| crystal | space group | case | functional | remark | result |
|---|---|---|---|---|---|
| Al2CaGeO8Si | P3 | - | SCAN+rVV10 | - | energy of formation -3.04 eV/atom |
| Ba4SnSiO8 | Pm | - | MACE-MPA-0 (machine-learned potential) | doubtful: the cell and its end members may not have kept one structure | energy of mixing from Ba2SiO4 and Ba2SnO4 in the P21/m structure 23.07 meV/atom |
| CdMgSe3Zn | Cm | - | PET-OMAD-S (machine-learned potential) | - | bulk modulus 52 GPa |
| chalcopyrite zinc tin diarsenide | I-42d | ε_biax = +0.5% in the (001) plane | DFT (PBEsol) | without LO-TO splitting | top optical phonon 236 cm-1 |
| L11 PdPt | R-3m | - | r2SCAN meta-GGA | - | volume 15.1 Å³/atom |
| Al2KNaSi2 | P4mm | - | r2SCAN meta-GGA | - | volume 23.3 Å³/atom |
| CuNiO2 | Pmmm | - | N12 | - | density of states within about 0.4 eV of the Fermi level 0.432 states/eV per atom; largest spin moment on one atom 1.254 μB |
| HfCu5Al4 | P4/mmm | - | vdW-DF2 | - | density of states within about 0.2 eV of the Fermi level 0.417 states/eV per atom |
| Cd4SSe2Te | Pmm2 | - | DFT (PBEsol) | - | lowest optical phonon at the zone centre (negative if imaginary) 31.51 cm⁻¹ |
| PtSbSr | P63/mmc | - | HSE06 hybrid DFT | - | calculated band gap 0.00 eV |
| Br3Hg | C2 | - | HSE06 hybrid DFT | doubtful: it relaxed to a cell whose proportions differ from the given one's by over 8% | energy of formation -0.47 eV/atom |
| NbWTiO9 | P3m1 | - | HSE06 hybrid DFT | - | largest spin moment on one atom 0.981 μB |
| B2PSb | R3m | ε_biax = +1.5% in the (0001) plane | r2SCAN meta-GGA | - | calculated smallest direct gap 1.452 eV |
| AgPO3 | C2/m | on the lattice of AgAsO3 | HSE06 hybrid DFT | - | calculated band gap 2.24 eV |
| CdHgS2 | I-42d | - | DFT (PBEsol) | - | highest zone-centre vibration of the computed cell 284.5 cm⁻¹ |
| AgCuSn2 | P4/mmm | - | PET-OMat-S (machine-learned potential) | - | energy of formation 0.12 eV/atom |